{"formula": "amorphous InGaZnO₄ with 6.9 OH groups/nm²", "case": "Cl atom (bonded to Zn; accepting 2 H bonds from O) of intact adsorbed ZnCl2, coverage 0.86 per nm²", "xc": "r2SCAN+rVV10", "remark": "one small patch, and a learned potential made the glass; the surface is metastable, as it has a lower form; a bond of the surface opens", "bond length Cl-Zn [Å]": 2.23, "shortest hydrogen-bond length from H to its acceptor (accepted from O) [Å]": 2.11, "height above the adsorbate-free surface's top heavy atom [Å]": 0.4}
{"formula": "the gas-phase dissociative electron attachment e⁻ + Fe(CO)4(SMe2) → Fe(CO)3(SMe2)⁻ + CO", "xc": "PBE0-D3(BJ)//ωB97X-D3(BJ)", "remark": "not checked against measurements; the double hybrid and the other functionals disagree", "thermochemical threshold energy at 0 K [eV]": 0.10}
{"formula": "otherwise H-covered 4H-SiC(0001)", "case": "reaction C3H8(g) → CH(CH3)2* + H* (dissociative adsorption) at two neighbouring top atoms (bare Si and bare Si), 0.98 nm² cell", "xc": "r2SCAN+rVV10", "zero-point correction to the activation barrier (from the adsorbed state) [eV]": -0.18}
{"formula": "Si", "case": "As_Si–Cᵢ pair, charge -1, Cs symmetry, local vibrational mode: the highest of 2", "xc": "RPBE at r2SCAN's lattice", "harmonic wavenumber (64-site cell, one k-point) [cm-1]": 965}
{"formula": "(101) surface of α-cristobalite SiO₂ with 4.9 Q³ silanols per nm²", "case": "reaction O-SiH2(NEt2)* + NH2 → O-SiH2(NEtCHMe)* + NH3 (hydrogen abstraction by a radical; following O-H* + SiH2(NEt2)2 → O-SiH2(NEt2)* + HNEt2; the grafted Si is bonded to one O of the surface), 1.63 nm² cell", "xc": "r2SCAN+rVV10", "remark": "no other adsorption site was searched", "zero-point correction to the adsorption energy before reaction [eV]": 0.05}
{"formula": "added Mo atom in a-HfSiO₄", "case": "charge +4, mean over cells' lowest sites", "xc": "DFT (r2SCAN)", "remark": "this method missed its lab check; a learned potential made the glass", "distance from Mo to its nearest atom [Å]": 1.89}
{"formula": "vacancy-compensated Be-doped Pca2₁ HfO₂, Be on 3.12% of cation sites and vacancies on 1.56% of O sites", "case": "stress-free, one quasi-random Hf31BeO63 cell, uniform polarization reversal through the tetragonal structure", "xc": "r2SCAN+rVV10", "remark": "the tetragonal structure is distorted", "volume per cation site (at the transition state) [Å³]": 33.30, "calculated band gap (at the transition state) [eV]": 4.82}
{"formula": "HfO₂ in the polar orthorhombic Pca2_1 phase", "case": "(011) film at +3% biaxial strain", "xc": "r2SCAN+rVV10", "effective coordination number of Hf": 6.5, "mean bond length of Hf [Å]": 2.141, "effective coordination number of O": 3.3, "mean bond length of O [Å]": 2.142}
{"formula": "Al₂O₃", "case": "struck O lattice atom, corundum structure, bonded to 4 Al, 190-atom cell at 0 K, kicked along [1 -0.64 -0.36 -0.5], 54° from pointing at a bonded neighbour, on a line that passes 0.7 Å from the O atom 2.6 Å ahead, one trajectory after a recoil of 32.6 eV", "xc": "r2SCAN molecular dynamics", "kinetic energy of the struck atom (at 27.57 fs) [eV]": 3.18, "kinetic energy of the struck atom (at 42.26 fs) [eV]": 0.90, "kinetic energy of the struck atom (at 63.42 fs) [eV]": 0.45, "kinetic energy of the struck atom (at 94.04 fs) [eV]": 1.31, "kinetic energy of the struck atom (at 139.54 fs) [eV]": 0.09, "kinetic energy of the struck atom (at 210.79 fs) [eV]": 0.04}
{"formula": "bare W(110)", "case": "trimethylaluminium adsorbed on a full inhibitor layer of butanethiol (bound by BuSH → C4H9* + S* + ½ H2; 2.7 per nm²), 1.48 nm² cell, gas at 10 Pa", "xc": "transition-state theory on r2SCAN+rVV10", "remark": "not checked against measurements; with estimated vibrations", "log10 of the equilibrium fractional coverage by the intact molecule, ignoring reactions (250 °C)": -5.5}
{"formula": "GaMe3 adsorbed on Si0.5Ge0.5(100)-(2×1), with one Cl on each dimer atom", "case": "coverage 0.82 per nm², intact", "xc": "HSE06-D3//r2SCAN+rVV10", "remark": "not checked against measurements; one random arrangement of the alloy; at best metastable, as a reacted form is lower in r2SCAN+rVV10", "adsorption energy (negative if bound) [eV]": -0.43}
{"formula": "a-In–Ga–Zn–O with cation ratio In:Ga:Zn = 3:1:1", "case": "O atom (bonded to 1 In and 3 Zn at 1.96 to 2.14 Å), defect-free, quenched sample 4", "xc": "DFT (r2SCAN)", "remark": "such values missed their lab check; a learned potential made the glass", "quadrupole coupling C_Q of ¹⁷O [MHz]": 3.46, "field-gradient asymmetry η": 0.24}